Calculations on orthorhombic CoMoTi (space group Ima2, #46) (-1.2% biaxial strain in the (100) plane) with EAM (force field) yield an energy relative to the unstrained cell of 4.006 meV/atom and a mean in-plane stress, positive in tension of -3.630 GPa.
With rigid-ion Morse (force field), we obtain for orthorhombic TiZrBa2O6 (space group Pmm2, #25) (-0.8% uniaxial strain along [100]) (remark: doubtful) an energy relative to the unstrained cell of 0.734 meV/atom and a uniaxial stress, positive in tension of -2.156 GPa.
With PBE+D3(BJ), we obtain for tetragonal AlGaIn2N4 (space group I-4, #82) (+1.5% shear strain between [100] and [001]) an energy relative to the unstrained cell of 1.078 meV/atom and a shear stress of 1.727 GPa.
With PET-OMat-S (machine-learned potential), we obtain for Lu2Si2O7 (space group C2/m) (-1.2% uniaxial strain along [100]) an energy relative to the unstrained cell of 1.289 meV/atom and a uniaxial stress, positive in tension of -2.691 GPa.
Calculations on tetragonal Cd2Hf3Ca3C2 (space group P-4m2, #115) (-3% biaxial strain in the (001) plane) with r2SCAN (remark: doubtful) yield an energy relative to the unstrained cell of 19.55 meV/atom.
Calculations on rhombohedral Sn3Hf3N8 (space group R-3m, #166) (-1% biaxial strain in the (11-20) plane) with PET-MAD-S 1.6 (machine-learned potential) yield an energy relative to the unstrained cell of 3.346 meV/atom and a mean in-plane stress, positive in tension of -4.152 GPa.
Calculations on orthorhombic Sn2Au2CuAg (space group Cmcm, #63) (+1.2% biaxial strain in the (001) plane) with PBE (remark: doubtful) yield an energy relative to the unstrained cell of 1.732 meV/atom.
Calculations on cubic magnesium arsenide (space group Pn-3m, #224) (+2.4% biaxial strain in the (001) plane) with LDA yield an energy relative to the unstrained cell of 8.549 meV/atom and a mean in-plane stress, positive in tension of 2.453 GPa.
Calculations on trigonal AlAuTe2 (space group P3m1, #156) (-3.6% biaxial strain in the (0001) plane, other dimensions held) with MACE-MPA-0 (machine-learned potential) yield an energy relative to the unstrained cell of 21.04 meV/atom and a mean in-plane stress, positive in tension of -3.363 GPa.
With SevenNet-l3i5 (machine-learned potential), we obtain for trigonal TaZr3Hf2N6 (space group P3m1, #156) (-4.5% biaxial strain in the (0001) plane) an energy relative to the unstrained cell of 83.88 meV/atom and a mean in-plane stress, positive in tension of -27.40 GPa.
With RPBE, we obtain for NaLiS2 (space group P63/mmc) (-1.5% biaxial strain in the (0001) plane) an energy relative to the unstrained cell of 2.342 meV/atom and a mean in-plane stress, positive in tension of -1.088 GPa.
Calculations on trigonal TiSiC2 (space group P3m1, #156) (-1% biaxial strain in the (0001) plane) with PET-OMat-S (machine-learned potential) yield an energy relative to the unstrained cell of 2.670 meV/atom and a mean in-plane stress, positive in tension of -3.589 GPa.
Calculations on monoclinic PtZrS4 (space group P2/m, #10) (-4.5% biaxial strain in the (100) plane) with LDA yield an energy relative to the unstrained cell of 40.22 meV/atom and a mean in-plane stress, positive in tension of -7.967 GPa.
With PBE, we obtain for orthorhombic Ta3CN2 (space group Amm2, #38) (+1% biaxial strain in the (010) plane) an energy relative to the unstrained cell of 4.289 meV/atom and a mean in-plane stress, positive in tension of 5.789 GPa.
Calculations on a two-dimensional (2D) nanosheet of InGe2SbS5 (+1.2% biaxial strain in its plane) with PBE yield an energy relative to the unstrained cell of 2.332 meV/atom and a mean in-plane stress, positive in tension of 2.104 N/m.
Calculations on monoclinic Nb4AsP3 (space group C2, #5) (+1.6% biaxial strain in the (001) plane) with PET-OMat-S (machine-learned potential) yield an energy relative to the unstrained cell of 10.02 meV/atom and a mean in-plane stress, positive in tension of 5.827 GPa.